Computed values

Q: What does r²SCAN give for Ba₃Tc₂O₇ (I4/mmm)?
A: The electrons per atom (filled shells, Ba 5p) is 5.9, the band centre from the valence band top (filled shells, Ba 5p) is -11.98 eV, the electrons per atom (filled shells, Tc 4d) is 4.8, the band centre from the valence band top (filled shells, Tc 4d) is -3.54 eV, the electrons per atom (filled shells, O 2p) is 5.1 and the band centre from the valence band top (filled shells, O 2p) is -3.59 eV.

Q: What does r²SCAN+U give for YCrWO6 (P-31c)?
A: The electrons per atom (filled shells, Y 4d) is 1.0, the band centre from the valence band top (filled shells, Y 4d) is -3.97 eV, the electrons per atom (filled shells, Cr 3d) is 4.1, the band centre from the valence band top (filled shells, Cr 3d) is -2.09 eV, the electrons per atom (filled shells, W 5d) is 2.9 and the band centre from the valence band top (filled shells, W 5d) is -5.33 eV.